1. Zr4WZn3 in #123: r²SCAN elastic stiffness constant C11 179 GPa, elastic stiffness constant C12 102 GPa, elastic stiffness constant C13 96.3 GPa, elastic stiffness constant C33 147 GPa, elastic stiffness constant C44 64.5 GPa, elastic stiffness constant C66 69.9 GPa
2. K5AuAs2 in P63/mmc: r2SCAN+rVV10 valence-band separation E_v1 − E_v2 0.00 eV
3. Rb4Nb2Si8O23 in #2: r²SCAN hole mass 5° off [011] 8.0 m0, hole mass 23° off [11−1] 27 m0
4. Ca3LaP2N in #71: r2SCAN + spin-orbit coupling r2SCAN+SOC band gap 0.90 eV
5. Ba2Pt2Cu in #71: r²SCAN maximum ρλ over the transport axes 52.3 ×10⁻¹⁶ Ω m²
6. Sn2TeSe in #166: HSE06 theoretical band gap with SOC 0.11 eV
7. SrCl2·2H2O in #15: r2SCAN+rVV10 bulk modulus B 34 GPa
8. Sr2Pd3Ga4Sn in #115: r²SCAN EFG V_zz (Sr) 2.57 ×10²¹ V/m², asymmetry parameter of the electric field gradient at Sr 0.62, Sr NQCC (absolute value) 18.9 MHz, position of the highest-frequency peak in the strontium NQR spectrum 3.06 MHz, EFG V_zz (Sn) -10.5 ×10²¹ V/m², asymmetry parameter of the electric field gradient at Sn 0.00
9. Y2SnSe4 in #63: r2SCAN+rVV10 shifted to the HSE06 gap real part of the refractive index for E ∥ a at 589 nm 3.35, refractive index along the b axis at 589 nm 3.38, index of refraction for c-polarized light (589 nm) 3.19
10. Na6MgS4 in #186: r2SCAN shifted to the HSE06 gap ordinary refractive index at 589 nm 1.95, index of refraction for c-polarized light (589 nm) 1.94
11. Sc2MgAu in P4/mmm: r²SCAN N(E_F) 0.28 per eV per atom
12. NaRuF6 in #148: r²SCAN electron effective mass m* 47.00 m0
13. V3CoRh2 in #65: r²SCAN mean Co spin magnetic moment including the spin polarization it induces 0.97 Bohr magnetons
14. C6H4Ag2N2O5 in #14: r2SCAN+rVV10 effective hole mass parallel to b 2.8 m0, hole mass 2° off [101] 5.1 m0, hole mass 4° off [10−1] 49 m0
15. Ti3Pd4Sb4 in #121: HSE06 theoretical E_gap 0.96 eV
16. V3Cr3C in #227: r²SCAN ΔE_f -0.09 eV atom⁻¹
17. Ni9S8 in #225: r²SCAN volume-normalised absorption cross-section of a small spherical particle in water over 400–700 nm 30 μm²/μm³, volume-normalised absorption cross-section of a small spherical particle in water over 700–1350 nm 8.6 μm²/μm³
18. Sr2InTeO6 in #14: r²SCAN real permittivity ε′ at 633 nm 2.4, imaginary part of the dielectric constant at a wavelength of 633 nm 2.0
19. CuPdTeO6 in #15: r²SCAN elastic stiffness constant C11 279 GPa, elastic stiffness constant C12 119 GPa, elastic stiffness constant C13 81.0 GPa, elastic stiffness constant C22 324 GPa, elastic stiffness constant C23 78.1 GPa, elastic stiffness constant C33 172 GPa
20. C6H8Cl3NO in P21/c: r2SCAN+rVV10 N NQCC (absolute value) 1.65 MHz, position of the highest-frequency peak in the nitrogen NQR spectrum 1.46 MHz
21. WSe6AtCl6 in #2: HSE06 theoretical E_gap 1.20 eV
22. Ba7EuIr2O12 in #155: HSE06 theoretical E_g^dir 1.18 eV
23. CaF2-type PtGa2: r²SCAN N(E_F) 0.36 per eV per atom
24. Hf2ZrSe6 in #12: HSE06 theoretical E_g^dir 1.09 eV, theoretical band gap with SOC 0.77 eV, theoretical minimum vertical band gap in the presence of SOC 0.90 eV